Simulation summary

Pb3S2Se (Immm) (+0.75% uniaxial strain along [100]) was studied in PBEsol, where its longest center-to-vertex distance in the Pb coordination polyhedron equals 3.043 Å and its mean lateral strain ε_lat equals -0.242 %.